Computed values

V$_{4}$W$_{3}$Al (Im-3m, no. 229) by DFT-r2SCAN => bulk modulus 236 GPa
K10Co4O9 (P1) by r²SCAN+U => largest longitudinal piezoelectric stress coefficient 0.30 C/m², largest transverse coefficient e31,f of a clamped film 0.52 C/m², hydrostatic piezoelectric coefficient 3.8 pC/N
Cu$_{2}$CdSiTeS$_{3}$ (Pmn2$_{1}$, no. 31), temperature: 300 by Boltzmann equation in r²SCAN => mean lattice thermal conductivity at 300 K by the Boltzmann equation in r2SCAN 2.62 W/(m K), lattice thermal conductivity in r2SCAN at 300 K in the worst direction 2.18 W/(m K), ratio of the lattice thermal conductivity in r2SCAN at 300 K in the best direction to that in the worst 1.34, mean width of the phonons, as a share of their frequency, in r2SCAN at 300 K 3.4 %, share of the lattice thermal conductivity that is tunnelling between modes at 300 K by the Boltzmann equation in r2SCAN 3.70 %
Na2CuAs (Cmcm) by HSEsol => electronic permittivity 8.09, lowest optical vibration at Γ 96 cm⁻¹, highest vibration at Γ, with the longitudinal shift 309 cm⁻¹